Within PET-MAD, on structures that it relaxed and DFT didn't, the (110) surface of FeCo4Ga3 (P4/mmm) (remark: on (110), next to Co, Fe and Ga) is found to have a N$_2$ dissociation final-state energy E$_{FS}$ (adjacent fragments, ML potential energies and geometries) of -1.26 eV.